First-principles data

formula  symmetry  case  theory  remark  result
Al2MoO6  P42/mnm  (001)-oriented surface, t_film = 17.1 Å  WC  -  ionization energy 5.10 eV
ZrNi5B2  Immm  (100) surface, 8.4 Å film  HSE06  doubtful: it includes the strain energy of another functional's geometry  surface energy 2.45 J/m²
SnSe  I4/m  (110) surface, 12.1 Å film  PBEsol  -  surface energy 0.13 J/m²
Ti2VC2  C2/m  (001)-oriented surface, t_film = 22.1 Å  r2SCAN  -  work function 2.91 eV
CaCo4Sn6  -  film with its surfaces parallel to the (001) planes, with a thickness of about 9 Å, orientation given in the ordered crystal's own axes  LDA  -  density of states within about 0.2 eV of the Fermi level 0.456 states/eV per atom
wolframite-type ScNbO4  -  substitutional barium impurity at the scandium site, site fraction 1/4  TM  -  net spin moment of the cell 1 μB; largest spin moment on one atom 0.396 μB
CaTi2O4-type MgAl2O4  -  substitutional carbon impurity at the oxygen site (next to 3 Al), 2.5% C doping  HSE06  -  calculated widest gap near the Fermi level 2.527 eV; calculated gap between filled and empty levels 2.527 eV; net spin moment of the cell 2 μB; largest spin moment on one atom 1.066 μB
YCo2P2  P-3m1  substitutional carbon impurity at the phosphorus site, site fraction 1/12  PET-OMat-S (machine-learned potential)  -  substitution energy 2.43 eV
BaSr3N2FBr  P2/m  -  PBEsol  doubtful  hole mass (harmonic mean over directions) 3.860 m_e
V2ZnN  P63/mmc  (10-10)-oriented surface, t_film = 7.4 Å  HSE06  -  density of states within about 0.2 eV of the Fermi level 0.511 states/eV per atom
IrRh4  R-3m  -  PBEsol  -  elastic constant C33 610.0 GPa; elastic constant C44 167.8 GPa; Poisson's ratio (Hill average) 0.251; longitudinal speed of sound in a polycrystal 6.195 km/s; transverse speed of sound in a polycrystal 3.572 km/s; elastic Debye temperature 494.6 K
Ag2Al7  P-31m  (11-20) surface, 10.2 Å film  LDA  -  density of states within about 0.2 eV of the Fermi level 0.338 states/eV per atom
CoCu  P3m1  -  HISS  doubtful: the run may have ended in a false, metastable or unconverged electronic or spin state  density of states within about 0.4 eV of the Fermi level 0.212 states/eV per atom; spin polarisation near the Fermi level -4.98 %; largest spin moment on one atom 2.219 μB
ordered Cs0.5Rb0.5CdSb  P4mm  substitutional lithium impurity at the cadmium site, site fraction 1/8  vdW-DF2  -  density of states within about 0.4 eV of the Fermi level 0.299 states/eV per atom
Mn4AuC2As  P-6m2  -  r2SCAN  -  calculated band gap 0.00 eV
LuPb2  I4/mmm  (100) surface, 7.7 Å film  vdW-DF2  doubtful: it includes the strain energy of another functional's geometry  surface energy 0.47 J/m²
Ce2SeF4  R-3m  (10-11)-oriented surface, t_film = 3.5 Å  PBEsol  -  calculated band gap 0.00 eV
PuPt5  F-43m  substitutional palladium impurity at the platinum site (6-fold site), site fraction 1/20  LDA  not the ground state  density of states within about 0.4 eV of the Fermi level 1.782 states/eV per atom; spin polarisation near the Fermi level 62.11 %; net spin moment of the cell 15.34 μB; largest spin moment on one atom 4.369 μB
TiV2NbO8  Cmm2  -  HSE06  -  density of states within about 0.4 eV of the Fermi level 0.001 states/eV per atom; largest spin moment on one atom 1.615 μB
Hf3TaSe8  P2/m  freestanding sheet, 1L  MS-B86bl  doubtful: it includes the strain energy of another functional's geometry  formation energy -1.16 eV per atom
HfW2O8  P-3m1  freestanding sheet, 3L  HISS  -  calculated smallest direct gap 6.162 eV
Hf2NiAsP  P63/mmc  substitutional platinum impurity at the nickel site, site fraction 1/6  r2SCAN  -  density of states within about 0.4 eV of the Fermi level 0.233 states/eV per atom
AgGaOS  P21/c  (001) surface, 11.6 Å film  HLE16  -  ionization energy 7.66 eV
TiRhZn  P-3m1  substitutional niobium impurity at the titanium site, site fraction 1/12  MACE-MPA-0 (machine-learned potential)  -  substitution energy 0.79 eV
Ba4Au5Ge3  Cm  -  r2SCAN  -  lattice constant a 12.05 Å; lattice constant b 4.673 Å; lattice constant c 11.70 Å
La2Zn2In  P4/mbm  neutral La-on-In antisite, 30-atom cell  r2SCAN  -  density of states within about 0.4 eV of the Fermi level 0.789 states/eV per atom
La3AlO  Cmcm  substitutional yttrium impurity at the lanthanum site (15-fold site), site fraction 1/18  AM05  -  density of states within about 0.4 eV of the Fermi level 0.863 states/eV per atom
NiO  R-3m  substitutional silicon impurity at the oxygen site, site fraction 1/32  r2SCAN  -  net spin moment of the cell 0.000 μB; largest spin moment on one atom 1.600 μB
Hf3ZrIr4Ni4  Cm  -  r²SCAN-L  doubtful: it includes the strain energy of another functional's geometry  formation energy -0.69 eV per atom
YCu3P2  P-3m1  (11-20) surface, 3.9 Å film  HSE06  -  calculated smallest direct gap 1.269 eV
ordered Ga0.8Al0.2As  I-4  substitutional beryllium impurity at the aluminum site, site fraction 1/4  optB88-vdW  doubtful: it includes the strain energy of another functional's geometry  substitution energy 0.88 eV
TiTa4Mo5  P4/mmm  substitutional hafnium impurity at the titanium site, site fraction 1/4  OFR2  -  density of states within about 0.4 eV of the Fermi level 0.970 states/eV per atom